Calculated properties

PBEsol gives the band of the O-H stretch of hydrogen-bonded OH bonded to Si (the lower in wavenumber of 2 such; one mode per cell) at the reacting site after the step Hf-O-H* + ZnEt2 → Hf-O-ZnEt* + C2H6 (earlier: HfCl4 binds at O-H and loses Cl as HCl, then H2O replaces the grafted group's Cl with OH, releasing HCl (three times)) on α-cristobalite SiO$_2$(101) surface with 4.9 single silanol groups per nm² (A$_{cell}$ = 1.6 nm²) (remark: not checked against measurements; another conformer than in r2SCAN+rVV10; the product may have lower forms) a surface-normal component of the infrared intensity per cell of 480 km/mol.
r²SCAN+rVV10 gives the band of the wag of NH2 bonded to Si (the lower in wavenumber of 2 such; one mode per cell) at the reacting site after the step N-H* + SiMe3(NMe2) → N-SiMe3* + HNMe2 on NH$_2$/H-terminated Si(100)-(2×1) (one of each per dimer, all NH$_2$ on the same side of the dimer row) (A$_{cell}$ = 1.2 nm²) (remark: not checked against measurements; the product may have lower forms) a surface-normal component of the infrared intensity per cell of 13 km/mol.